Simulation summary

LiPt8 (I4/mmm, #139)
functional: LDA
density of states within about 0.2 eV of the Fermi level: 0.994 states/eV per atom

Al4As3In2P3 (P3m1, #156), -0.75% biaxial strain parallel to (0001)
functional: PBEsol
mean electron mass: 0.33 m_e

C2N2O6S2 (C2/c, #15), under 6 GPa
functional: HSE06+D3(BJ)
volume: 10.5 Å³/atom

As2Ir2O7 (Fd-3m, #227)
functional: MS1
reflectance at 589 nm: 18.49 %
refractive index at 589 nm: 1.927
extinction coefficient at 589 nm: 0.943
refractive index at 193 nm: 1.882
extinction coefficient at 193 nm: 1.839

Ir7Zn (Fm-3m, #225)
functional: GFN1-xTB (tight binding)
remark: without LO-TO splitting
top optical phonon: 145 cm-1

Ga3Al4P6As (R3m)
functional: MACE-MPA-0 (machine-learned potential)
bulk modulus: 87 GPa

Cd3Hg2Te6Zn (Cm, #8), -3% biaxial strain parallel to (001)
functional: PBEsol
energy relative to the unstrained cell: 13.75 meV/atom
mean in-plane stress, positive in tension: -2.145 GPa

Cu2Se4ZnZr (I-42m, #121)
functional: PBEsol
mean electron mass: 0.59 m_e

B4Mn3 (Immm, #71), under 4 GPa
functional: PBEsol+DMFT
largest lasting moment of a d shell in the paramagnet: 1.459 μB
largest instantaneous moment of a d shell: 2.328 μB
mass enhancement of the quasiparticles: 3.774

BaGeNa2SSe3 (Cm, #8), +2% biaxial strain parallel to (001)
functional: r2SCAN
volume: 27.6 Å³/atom

CdHgTe4Zn2 (I-4, #82)
functional: PET-MAD-S 1.6 (machine-learned potential)
volume: 31.7 Å³/atom

Ba4Mo2SO7 (C2/m)
functional: HSE06
remark: doubtful: a missing or small moment may come from starting with too little spin, or none
calculated band gap: 0.00 eV

SrPdCl6 (R-3)
functional: PBEsol
bulk modulus: 26 GPa

Au3CoIn2Sn3 (P3m1, #156)
functional: HSE06
remark: not the ground state
volume: 23.2 Å³/atom

L10 FeNi (P4/mmm, #123)
functional: HSE06
density of states within about 0.2 eV of the Fermi level: 0.377 states/eV per atom
spin polarisation near the Fermi level: -49.34 %
largest spin moment on one atom: 3.043 μB
experiment: Fe0.5Ni0.5 (alloy, Fm-3m): ordered moment = 2.54 μB (single crystal, for Fe, 300 K, disordered, neutron scattering)

AgIn5Y6 (Cmmm, #65)
functional: PBEsol
volume: 25.2 Å³/atom